FeMnNi3 (space group Imm2) by r2SCAN (remark: doubtful: it relaxed to a cell whose proportions differ from the given one's by over 8%) -> magnetic moment per atom 1.75 μB per atom
V3MnIr4 (space group Cmmm, orthorhombic) by PBEsol -> magnetic moment per atom 0.08 μB per atom
MnFe3Co3Pt (space group P4mm) by optB88-vdW (remark: not the ground state) -> magnetic moment per atom 1.87 μB per atom
U2Pt2In (space group P4/mbm, tetragonal) by rev-vdW-DF2+SOC (remark: not the ground state) -> magnetic moment per atom 0.51 μB per atom
FeNbO4 (iron(III) niobate) (space group P-1, triclinic) by r2SCAN -> magnetic moment per atom 0.00 μB per atom
PdNi6Co3Sn2 (space group P-3m1) by r2SCAN -> magnetic moment per atom 0.62 μB per atom
cubic rubidium manganese trichloride by PBEsol -> magnetic moment per atom 0.00 μB per atom
Cr4MoN3 (space group P63/mmc) by PBEsol (remark: not the ground state; doubtful) -> magnetic moment per atom 0.42 μB per atom
TaTi2Se6 (space group C2/m, monoclinic), lattice parameters set to TaSn2Se6 values by r²SCAN+D3(BJ) -> magnetic moment per atom 0.09 μB per atom
Co3Si (space group Pm-3m, cubic) by SCAN -> magnetic moment per atom 1.15 μB per atom
LuNi5 (space group P6/mmm) by WC -> magnetic moment per atom 0.18 μB per atom
Ca3Fe2O5I2 (space group I4/mmm, tetragonal) by PBEsol -> magnetic moment per atom 0.54 μB per atom